Simulation summary

Within r2SCAN+rVV10, ZrN(100) slab, initially bare, with H surface coverage of 9.5 atoms per square nanometre (0.84 nm² surface cell) (remark: from a provisional projection) is found to have an average ICOHP of the H-Zr bonds for added H coordinated to 2 Zr of -2.08 eV and an ICOBI bond index of the H–Zr bonds, averaged over added H with Zr coordination number 2 of 0.40.